DFT results

When ErSnGe (Cmcm) is calculated with r²SCAN, the Im ε_inter at ħω = 0.5 eV is 56, the Im ε_inter at ħω = 0.75 eV is 42, the Im ε_inter at ħω = 1 eV is 26, the Im ε_inter at ħω = 1.25 eV is 22, the Im ε_inter at ħω = 1.5 eV is 21 and the Im ε_inter at ħω = 2 eV is 17.
We ran r²SCAN on CaPd12Sn3 (P4/mmm) and found that its Im ε_inter at ħω = 3 eV is 12 and its Im ε_inter at ħω = 5 eV is 6.0.